## Ga$_{2}$PAs, slab cut parallel to the (0001) plane, thickness t ≈ 13 Å
N12-SX results
work function: 3.95 eV

## Al$_{3}$Ni$_{2}$IrY$_{3}$ (10$\bar{1}$0) surface (P$\bar{6}$2m, no. 189), 18.1 Å thick
BLYP results
work function: 2.11 eV